| formula | symmetry | theory | shear elastic modulus [GPa] | Young's modulus of elasticity [GPa] |
|---|---|---|---|---|
| CrTiN2 | R-3m | r²SCAN+U | 191 | 464 |
| HgIn4P4S | R3m | r²SCAN+rVV10 | 30 | 78 |
| MgAu2 | Cmcm | r²SCAN+rVV10 | 34 | 93 |
| ScZrOsIr | F-43m | r2SCAN | 96.9 | 250 |
| CoV2Se4 | C2/m | r2SCAN | 44 | 109 |
| ScNbO4 | C2/m | r2SCAN | 54 | 147 |
| Nb2Ru6B | Fm-3m | r2SCAN | 142 | 366 |
| Sc5Se6 | C2/m | r2SCAN | 48 | 118 |
| bixbyite-type Zr2ON2 | Ibca | r²SCAN+rVV10 | 100 | 261 |
| Rb2ZrSi3O9 | P63/m | r2SCAN | 47 | 114 |
| Ag7Au2 | P-31m | r2SCAN | 29 | 81 |
| MgFeCrO4 | Imma | r²SCAN+U | 75 | 198 |